Simulation summary

IrCu4Zn5 [P4/mmm]
functional: DFT (r2SCAN)
permittivity at 633 nm (ε1): -13
permittivity at 633 nm (ε2): 9.4

Y(CH3ON)2(HCO2)3 [C2]
functional: DFT (r2SCAN)
energy above hull: 121 meV/atom
cohesive energy: 4.88 eV/atom
density: 2.11 g/cm³

TiF3 [Cmmm]
functional: r2SCAN+U shifted to the HSE06 gap
refractive index at long wavelengths: 1.49
electronic permittivity: 2.22
refractive index at 589 nm: 1.52
birefringence at long wavelengths: 0.016
birefringence at 589 nm: 0.030
onset of direct absorption at 1 per μm: 2.88 eV

CH4LaNaO7P2 [P21/c]
functional: r2SCAN+rVV10
density: 3.40 g/cm³

VCo4Ga5 [P4/mmm]
functional: DFT (r2SCAN)
plasma frequency: 2.78 eV
rms Fermi velocity: 3.96 ×10⁵ m/s
resistivity times mean free path: 26.2 ×10⁻¹⁶ Ω m²
lowest plasma frequency: 2.19 eV
highest plasma frequency: 3.04 eV
resistivity times mean free path along best axis: 22.0 ×10⁻¹⁶ Ω m²

ScAuAl2 [P4/mmm]
functional: DFT (r2SCAN)
volume: 17.2 Å³ per atom

C5H8N6O [P21/c]
functional: r2SCAN+rVV10
field gradient Vzz (O): -12.5 ×10²¹ V/m²
field gradient's asymmetry (O): 0.87
quadrupole coupling size (O): 7.74 MHz
highest NQR line (O): 2.09 MHz

CsSrYCl6 [P312]
functional: r2SCAN+rVV10
quadrupole coupling size (Cl): 6.17 MHz
highest NQR line (Cl): 3.26 MHz

Ca3Pd9AuB2 [P-3m1]
functional: DFT (r2SCAN)
permittivity at 633 nm (ε1): -3.8
permittivity at 633 nm (ε2): 23

CrGeSe3 [P21/m]
functional: r2SCAN+rVV10
mean Bader charge (Cr): 1.23 e
mean Bader charge (Ge): 0.85 e
mean Bader charge (Se): -0.70 e

RhPd2PtSn2 [Pmc21]
functional: DFT (r2SCAN)
interband ε2 (0.5 eV): 54
interband ε2 (0.75 eV): 59
interband ε2 (1 eV): 55
interband ε2 (1.25 eV): 37
interband ε2 (1.5 eV): 31
interband ε2 (2 eV): 19

Ba3AcMn2O8 [Amm2]
functional: r2SCAN+U
sizes of spin moments (with spin-orbit coupling, Mn): 3.13 μB
net spin moment (with spin-orbit coupling): 7.00 μB per formula unit

NaPbO(AsO4) [C2/c]
functional: DFT (r2SCAN)
formation energy: -1.41 eV per atom

C14H16CuN8O10 [P-1]
functional: r2SCAN+rVV10
electrons per atom (filled shells, Cu 3d): 9.3
band centre from the valence band top (filled shells, Cu 3d): -2.08 eV
electrons per atom (filled shells, C 2p): 2.4
band centre from the valence band top (filled shells, C 2p): -5.89 eV
electrons per atom (filled shells, O 2p): 4.7
band centre from the valence band top (filled shells, O 2p): -4.47 eV

Pd5Au2Bi [I4/mmm]
functional: DFT (r2SCAN)
elastic constant (C11): 191 GPa
elastic constant (C12): 128 GPa
elastic constant (C13): 144 GPa
elastic constant (C33): 182 GPa
elastic constant (C44): 54.9 GPa
elastic constant (C66): 30.0 GPa

BaSrPd2As4 [Amm2]
functional: DFT (r2SCAN)
field gradient Vzz (Ba): -1.33 ×10²¹ V/m²
field gradient's asymmetry (Ba): 0.52
quadrupole coupling size (Ba): 7.60 MHz
highest NQR line (Ba): 3.96 MHz
field gradient Vzz (Sr): 0.91 ×10²¹ V/m²
field gradient's asymmetry (Sr): 0.68

Ag3NpF8 [I4/mmm]
functional: r2SCAN+U
nearest neighbours (Np–F): 2.26 Å
nearest neighbours (Ag–F): 2.46 Å

Hf6ZnAl2 [P-62m]
functional: DFT (r2SCAN)
formation energy: -0.26 eV per atom

Ce3CI5 [P-1]
functional: r2SCAN+U
sizes of spin moments (with spin-orbit coupling, Ce): 1.00 μB

AgHf4S8 [F-43m]
functional: DFT (r2SCAN)
formation energy: -1.62 eV per atom

MgAl2B28 [Cm]
functional: DFT (r2SCAN)
mean Bader charge (Mg): 1.72 e
mean Bader charge (Al): 2.38 e
mean Bader charge (B): -0.23 e

HfRh2Zn [Fm-3m]
functional: DFT (r2SCAN)
volume: 15.1 Å³ per atom

Bi2ZnS4 [Fd-3m]
functional: hybrid DFT (HSE06)
calculated band gap: 0.96 eV

Sr2Pd3Cu [P63/mmc]
functional: DFT (r2SCAN)
calculated band gap: 0.00 eV

Ga2P3O9F3 [P63/m]
functional: DFT (r2SCAN)
elastic constant (C11): 67.9 GPa
elastic constant (C12): -5.6 GPa
elastic constant (C13): 16.9 GPa
elastic constant (C33): 158 GPa
elastic constant (C44): 20.4 GPa

Sc3MgO [Cm]
functional: DFT (r2SCAN)
resistivity times mean free path along worst axis: 39.9 ×10⁻¹⁶ Ω m²

CaGdAgS3 [C2/m]
functional: DFT (r2SCAN)
energy above hull: 46 meV/atom
cohesive energy: 4.77 eV/atom
density: 4.96 g/cm³

YTi2Ir3 [P4/mmm]
functional: DFT (r2SCAN)
mean Bader basin volume (Y): 14.3 Å³
mean Bader basin volume (Ti): 8.6 Å³
mean Bader basin volume (Ir): 22.5 Å³

beta-SnF2 [P212121]
functional: DFT (r2SCAN)
distance to the next valence band: 0.64 eV

Sr2HoCu2GaO7 [Ima2]
functional: DFT (r2SCAN)
electron mass (along c): 0.71 m_e
electron mass (along b): 0.71 m_e
electron mass (along a): 44 m_e

Ag2PbCdF6 [P21/c]
functional: DFT (r2SCAN)
energy above hull: 47 meV/atom
cohesive energy: 3.42 eV/atom
density: 6.77 g/cm³
formation energy with spin-orbit coupling: -1.892 eV/atom

ScZr3Ni8 [R3m]
functional: DFT (r2SCAN)
width of hyperbolic range: 0.00 eV
mean interband ε2 from 800 to 2500 nm: 56